Calculated properties

quartz (silicon(IV) oxide) [P3221, no. 154], Hg at the Si position (Hg_Si), net spin 0 μB at charge 0 and 1 μB at charge -1, in a metastable form at charge -1; r2SCAN; mass-weighted displacement ΔQ between the charge states (0/-1): 14.97 amu^½ Å; largest displacement of an atom between the charge states (0/-1): 1.46 Å
hydroxyl-terminated α-Al2O3(0001), 15.3 bridging OH per nm², reaction O-H* + O-ZrCl3* → (O)2ZrCl2* + HCl (later ligand exchange; following O-H* + ZrCl4 → O-ZrCl3* + HCl; the grafted Zr is bonded to one O and two OH of the surface), 1.37 nm² cell; r2SCAN+rVV10 (remark: not checked against measurements; other bonds change too); reaction energy (to the separated products): 2.04 eV; reaction energy (to the adsorbed products, before desorption): 1.24 eV; desorption energy of the gaseous product: 0.79 eV
amorphous In-Ga-Zn-O (In:Ga:Zn = 4:2:3), O atom (neighbours Ga at 1.82 Å (which has 3 O), Zn at 1.98 Å (4 O), In at 2.11 Å (5 O); 3.37 Å from the defect) at an O vacancy (charge +1; the missing O was bonded to 1 In, 1 Ga and 1 Zn; nearest metals Ga at 1.9 Å, Zn at 2.3 Å, In at 2.6 Å, Zn at 3.0 Å and In at 3.5 Å); r2SCAN (remark: a learned potential made the glass; it may ionize in a larger cell; this form is never the stable one in HSE06); net s spin on the atom (in its PAW sphere): 0.005 electrons; net p spin on the atom (in its PAW sphere): 0.055 electrons
C2/m β-Ga2O3 with 1.67% W substitution on the Ga sublattice (6.3×10²⁰ dopants/cm³), periodic array of neutral dopants, site beside 6 O, at the undoped r2SCAN lattice, site symmetry m, no spin-orbit coupling; r2SCAN (remark: not checked against measurements; dopant states pin the Fermi level, so the carrier count is an estimate); share of the conduction band edge on W: 6.0 %; spin splitting of the conduction band edge (minority minus majority): 0.000 eV
amorphous In-Ga-Zn-O (In:Ga:Zn = 5:1:3), In atom (neighbours O at 2.04, 2.12, 2.23 and 2.28 Å; H at 1.86 Å; nearest metal Zn at 3.09 Å; 1.86 Å from the defect) at an O vacancy holding two H (charge 0; as two H on metals; the missing O was bonded to 3 In and 1 Zn; nearest metals In at 1.9 Å, In at 2.5 Å, In at 2.5 Å, Zn at 2.6 Å and In at 3.6 Å); LAK ΔSCF on r2SCAN geometries (remark: not checked against measurements; a learned potential made the glass); core-level In 3d binding-energy shift (relative to its element's mean in the defect-free film): 0.29 eV
a shorted capacitor of polar (Pca21) Hf0.5Zr0.5O2 (111) between Mo-ended MoN(0001) electrodes, 6 cation planes thick, ordered alloy, NiAs-type MoN strained to fit the film, abrupt single-domain model, polarization counted from cubic fluorite; RPBE on r2SCAN+rVV10 geometries (remark: the same calculation in r2SCAN+rVV10 missed its lab check; the electrode is strained by up to 5.4%; includes any change in the interface's bonding); change in the electron barrier on polarization switching (pointing away from the electrode minus toward it): 0.25 eV
molybdenite (moly disulfide) [P63/mmc, no. 194], H–F complex (H_i–F_S), 2H polytype, at the measured lattice, charge 0, Cs symmetry, local vibrational mode: the highest of 3, mainly a stretch of Mo-H; r2SCAN; share of the mode's kinetic energy (on the defect's H): 0.99; angle of the motion from the c axis (for the defect's H): 43 degrees
adsorbate-free Ru (0001) facet, Ru atom (bonded to 6 C, and to 3 Ru of the surface) of intact adsorbed (2,4-dimethylpentadienyl)(ethylcyclopentadienyl)ruthenium, coverage 0.99 per nm²; PBEsol ΔSCF on r2SCAN+rVV10 geometries (remark: not checked against measurements; partly dissociated, with a bond stretched by over 18%; less sure for a transition metal in a compound); core-level Ru 3d5/2 binding-energy shift (relative to Ru bonded to 10 C in gaseous Ru(EtCp)(dmpd), after adding the adsorbate-free surface's work function): -0.62 eV
bare Al(111), Mo atom (in C5MoO5; bonded to 5 C, and to 3 Al of the surface) of the adsorbed product of the step Mo(CO)6 → Mo(CO)5* + CO*, coverage 0.91 per nm²; r2SCAN+rVV10 (remark: the product may have lower forms); shortest bond length Mo-C: 1.99 Å; longest bond length Mo-C: 2.05 Å; shortest bond length Mo-Al (to the surface): 3.02 Å; longest bond length Mo-Al (to the surface): 3.05 Å; height above the adsorbate-free surface's top heavy atom: 2.7 Å
interstitial O at the coincidence interface of Al3Sc(111) with N-terminated WC-type TaN(0001), most stable site, one solute atom per 0.87 nm², matched at 1:4 surface cells, rotated by 0°, TaN strained by -1.6% and -1.6%; r2SCAN (remark: an idealized interface, with no sites tried inside the TaN); shortest O-Al distance from the solute: 1.80 Å; shortest O-Sc distance from the solute: 2.07 Å; Voronoi volume of the O solute: 10.1 Å³
amorphous Si3N4 with 4.3 NH2 and 4.3 NH per nm², reaction aniline → NHPh* + H* (by N-H scission, opening one of the surface's Si-N bonds), 1.16 nm² cell; optB88-vdW//r2SCAN+rVV10 (remark: not checked against measurements; its edge-sharing tetrahedra may be unusually reactive; one patch of a glass that a learned potential made; the slab has a lower form); reaction energy (from the separated reactants to the adsorbed products): -0.80 eV
trinickel silicide [Pm-3m, no. 221], interstitial N (N_i) diffusion, under 1 bar of N2, as if the solution stayed dilute and no compound formed; r2SCAN + harmonic transition-state theory (remark: not checked against measurements; reaching this path from the most stable site may cost more); log10 of the permeability in atoms/(m s) (100 °C): -24.9; log10 of the permeability in atoms/(m s) (400 °C): -5.8; log10 of the permeability in atoms/(m s) (800 °C): 3.2
Pca2_1 Hf0.5Zr0.5O2 (011) slab in vacuum (8 cation layers), polar axis c, Hf and Zr in alternate planes, with 4 H2O taken up on each face and 1 × (H⁺ taken off on the positive face and H⁺ added on the negative face) per 37 Å² cell; r2SCAN+rVV10 (remark: not checked against measurements); change from the bulk in the spacing between cation layers 1 and 2 (counted from the polarization's positive face): -7.8 %; change from the bulk in the spacing between cation layers 2 and 3 (counted from the polarization's positive face): 3.4 %; change from the bulk in the spacing between cation layers 3 and 4 (counted from the polarization's positive face): -1.2 %; change from the bulk in the spacing between cation layers 4 and 5 (counted from the polarization's positive face): 0.8 %; change from the bulk in the spacing between cation layers 5 and 6 (counted from the polarization's positive face): -0.6 %; change from the bulk in the spacing between cation layers 6 and 7 (counted from the polarization's positive face): 1.3 %
the gas-phase dissociative ionization e⁻ + TiF(OH) → Ti(OH)⁺ + F + 2 e⁻; B2GP-PLYP-D3(BJ)//ωB97X-D3(BJ) (remark: not checked against measurements); thermochemical threshold energy at 0 K: 13.08 eV
O2(ads) on NiSi2(111) with Si termination; rev-vdW-DF2 (remark: this method missed its lab check on binding energies; some starts fell apart, so it may be short-lived); harmonic free energy of adsorption at 10 Pa (200 °C): -0.81 eV; harmonic free energy of adsorption at 10 Pa (300 °C): -0.59 eV; harmonic free energy of adsorption at 10 Pa (400 °C): -0.37 eV
amorphous HfO2 with 6.7 OH per nm², reaction MoCl5 → MoCl4* + Cl* at a full inhibitor layer of acetic acid (bound by AcOH + OH* → C2H3O2* + H2O; 6.7 per nm²), 1.19 nm² cell; rev-vdW-DF2//r2SCAN+rVV10 (remark: not checked against measurements; from a constrained structure, not a true saddle; one patch of a glass that a learned potential made); transition-state energy (relative to the separated reactants): 3.81 eV; activation barrier (from the adsorbed state): 4.99 eV; shift of the transition-state energy by the inhibitor (inhibited less uninhibited surface, each at its best site): 5.97 eV
cubic diindium trioxide, S at the O position (S_O); r2SCAN; distance from the S atom to its nearest neighbour, O (charge +6): 1.51 Å; displacement of the S atom from the lattice site (charge +6): 1.89 Å; distance from the S atom to its nearest neighbour, O (charge +4): 1.60 Å; displacement of the S atom from the lattice site (charge +4): 1.88 Å; distance from the S atom to its nearest neighbour, O (charge +2): 1.70 Å; displacement of the S atom from the lattice site (charge +2): 0.94 Å
native oxide of molybdenum, modeled as amorphous MoO3 with 4.1 OH per nm², MoO2Cl2 adsorbed on a full inhibitor layer of (dimethylamino)trimethylsilane (bound by SiMe3(NMe2) + H* → SiC3H9* + C2H7N; 2.7 per nm²), 1.46 nm² cell, gas at 10 Pa; transition-state theory on rev-vdW-DF2//r2SCAN+rVV10 (remark: not checked against measurements; a surface atom is drawn up, over an unknown barrier; one patch of a glass that a learned potential made; with estimated vibrations); log10 of the equilibrium fractional coverage by the intact molecule, ignoring reactions (400 °C): -12.1
free-standing pristine monolayer 1T-SnS2; r2SCAN+rVV10; highest filled level relative to the vacuum: -7.16 eV; lowest empty level relative to the vacuum: -5.14 eV
indium zinc oxide (amorphous, 1 In per 2 Zn), O atom (bonded to 1 In and 2 Zn; to 2 In and 2 Zn without the defect; 3.48 Å from the defect) at interstitial H (charge -1; as a hydroxyl; nearest metals Zn at 2.3 Å, Zn at 2.4 Å, Zn at 2.5 Å, In at 2.8 Å and Zn at 3.0 Å); r2SCAN (remark: not checked against measurements; a learned potential made the glass; metals trap two of the electrons, and in HSE06 such forms are almost never as stable as charge +1; without the cell's charged background, about 0.2 eV higher per unit of positive charge; with the core hole its sign may differ); initial-state O 1s binding-energy shift (relative to its element's mean in the defect-free film): -0.34 eV; initial-state O 1s binding-energy shift (relative to the same atom without the defect): -0.71 eV
gaseous StBu, name: tert-butanethiyl radical; r2SCAN-D4//ωB97X-D3(BJ) (remark: this method's mean absolute error is over its lab check's limit); adiabatic electron affinity: 1.95 eV
abstraction saddle point of the gas-phase reaction Zn(CH3)2 + OH → Zn(CH2)(CH3) + H2O, doublet path; ωB97X-D3(BJ); magnitude of the imaginary frequency: 1425 cm-1; Zn-O distance (additional bond between the two reactants): 2.01 Å; Zn-O Mayer bond order (additional bond between the two reactants): 0.45; total Hirshfeld charge on the first reactant's atoms: 0.21 e; net spin population on the first reactant's atoms: 0.95
monoclinic ZrO2(-111), hydroxylated (4.5 bridging OH per nm²), reaction O-H* + HfCp2Me2 → O-Hf(C5H5)2Me* + CH4 (HfCp2Me2 = bis(cyclopentadienyl)dimethylhafnium), 1.33 nm² cell; optB88-vdW//r2SCAN+rVV10 (remark: r2SCAN+rVV10 missed its lab check on barriers); transition-state energy (relative to the separated reactants): -0.68 eV
gallium and niobium co-doped ZrO2, monoclinic P21/c polymorph, 3.12% and 3.12% of cation sites respectively, stress-free, one quasi-random Zr30GaNbO64 cell; r2SCAN+rVV10; effective coordination number of O: 3.4; mean bond length of O: 2.133 Å